With r2SCAN, we obtain for Sn$_{2}$Hf$_{6}$Si (P-62m) a mean Bader atomic volume of hafnium of 17.8 Å³, a mean Bader atomic volume of tin of 29.3 Å³ and a mean Bader atomic volume of silicon of 23.2 Å³.

With r²SCAN+rVV10, we obtain for BiSr$_{2}$As$_{2}$ (P4/mbm) a mean Bader atomic volume of strontium of 19.4 Å³, a mean Bader atomic volume of bismuth of 35.6 Å³ and a mean Bader atomic volume of arsenic of 33.8 Å³.

Calculations on Fe$_{2}$TiV$_{3}$P$_{6}$O$_{24}$ (P1) with r²SCAN+U yield a mean Bader atomic volume of iron of 11.1 Å³, a mean Bader atomic volume of titanium of 6.8 Å³, a mean Bader atomic volume of vanadium of 7.5 Å³, a mean Bader atomic volume of phosphorus of 2.8 Å³ and a mean Bader atomic volume of oxygen of 15.1 Å³.

With r²SCAN+rVV10, we obtain for La$_{5}$S$_{7}$ (C2/m) a mean Bader atomic volume of lanthanum of 21.6 Å³ and a mean Bader atomic volume of sulfur of 30.4 Å³.

With r2SCAN, we obtain for LaMg9Pd3 (C2/m) a mean Bader atomic volume of lanthanum of 27.3 Å³, a mean Bader atomic volume of magnesium of 10.9 Å³ and a mean Bader atomic volume of palladium of 47.0 Å³.

Calculations on CaSr$_{5}$Se$_{6}$ (C2/m) with r²SCAN+rVV10 yield a mean Bader atomic volume of strontium of 19.3 Å³, a mean Bader atomic volume of calcium of 14.5 Å³ and a mean Bader atomic volume of selenium of 40.7 Å³.

With r2SCAN, we obtain for ordered VW$_{0.25}$Mo$_{0.75}$ (Pmmm) a mean Bader atomic volume of vanadium of 10.6 Å³, a mean Bader atomic volume of tungsten of 19.1 Å³ and a mean Bader atomic volume of molybdenum of 17.7 Å³.

With r2SCAN, we obtain for AuPd$_{2}$Zr$_{2}$ (Cmcm) a mean Bader atomic volume of zirconium of 13.7 Å³, a mean Bader atomic volume of palladium of 19.6 Å³ and a mean Bader atomic volume of gold of 24.9 Å³.